Calculated properties

With hybrid DFT (HSE06), we obtain for $\mathrm{Hf_{Zr}}$ (6-fold site) in Sc$_{2}$Zr$_{3}$C$_{4}$ (C2/m, #12) (1 out of 9) a density of states within about 0.4 eV of the Fermi energy of 0.280 states/eV per atom.

Calculations on $\mathrm{Cd_{Pd}}$ (next to 4 Cr and 8 Pd) in VCrPd$_{6}$ (P4/mmm, #123) (1 out of 24) with hybrid DFT (HSE06) yield a density of states within about 0.4 eV of the Fermi energy of 0.456 states/eV per atom, a spin polarisation of the electronic states near the Fermi level of 35.10 %, a total spin moment m$_{s}$ of the cell of 20.04 μB and a largest local magnetic moment (spin contribution) of 3.608 μB.

Calculations on Pt$_{4}$Cu$_{5}$Al (P$\bar{1}$, #2) with optPBE-vdW yield a density of states within about 0.4 eV of the Fermi energy of 0.380 states/eV per atom.

Calculations on Mg4Co (C2/c) with MS-PBEl yield a density of states within about 0.4 eV of the Fermi energy of 0.447 states/eV per atom, a spin polarisation of the electronic states near the Fermi level of -22.52 % and a largest local magnetic moment (spin contribution) of 1.306 μB.

With hybrid DFT (HSE06), we obtain for a neutral Cr-on-Nb antisite in CrNbCN (R3m) (28-atom cell) a density of states within about 0.4 eV of the Fermi energy of 0.130 states/eV per atom, a spin polarisation of the electronic states near the Fermi level of -85.51 %, a total spin moment m$_{s}$ of the cell of 19.01 μB and a largest local magnetic moment (spin contribution) of 2.553 μB.

With hybrid DFT (HSE06), we obtain for $\mathrm{V_{Cr}}^{×}$ in Cr$_{2}$Co (I4/mmm, #139) (cell size N$_{atoms}$ = 27) a density of states within about 0.4 eV of the Fermi energy of 0.583 states/eV per atom.

With DFT (PBEsol), we obtain for Sb substituting for Ge in Mg4Ir2GeSi (P-6m2) (1 in 4) a density of states within about 0.4 eV of the Fermi energy of 0.236 states/eV per atom.

With r2SCAN+SOC, we obtain for Nb substituting for Zr in Hf3ZrRh2 (P4mm) (1 in 4) a density of states within about 0.4 eV of the Fermi energy of 0.678 states/eV per atom.

With DFT (PBEsol), we obtain for $\mathrm{Cd_{Al}}$ (4-fold site) in La$_{2}$CuZn$_{4}$Al$_{3}$ (P$\bar{4}$m2, #115) (with 16.7% cadmium) a density of states within about 0.4 eV of the Fermi energy of 0.521 states/eV per atom.

With SOGGA, we obtain for $\mathrm{Sb_{Ta}}$ in L12 TaCo$_{3}$ (Pm$\bar{3}$m, #221) (with 25% antimony) a density of states within about 0.4 eV of the Fermi energy of 1.186 states/eV per atom.

Calculations on NaCl-type mercury(II) telluride with hybrid DFT (HSE06) yield a density of states within about 0.4 eV of the Fermi energy of 0.430 states/eV per atom.

With DFT (LDA), we obtain for TiPt$_{12}$In$_{3}$ (P4/mmm, #123) a density of states within about 0.4 eV of the Fermi energy of 0.597 states/eV per atom.